First-principles data

Formula, Space group, System, Method, Result
Mg3La2Pd2, -, "(100) film, about 14 Å thick (on the ordered crystal's own axes)", DFT-PBEsol, lattice constant a 4.364 Å; lattice constant b 7.738 Å; mean distance to the nearest neighbour 2.779 Å; height between the outermost atoms 12.45 Å
Ag2 In1 Sn1 Te4, "I-42m, tetragonal", "lead on the silver site, sublattice concentration 1/8", DFT-r2SCAN, lattice constant a 6.673 Å; lattice constant c 13.07 Å; mean distance from the doped site to its 4 nearest neighbours 3.130 Å; change in volume per atom 3.434 %